Simulation summary

Q: What does DFT-PBE give for a neutral carbon interstitial (Cᵢ) in hexagonal TaSnS₂ (P6₃/mmc, #194) (32-atom cell)?
A: The density of states within about 0.4 eV of the Fermi energy is 0.368 states/eV per atom.

Q: What does PET-OMAD-S (machine-learned potential) give for cubic Si₇C (P4̄3m, #215)?
A: The cell volume per atom is 17.2 Å³ per atom.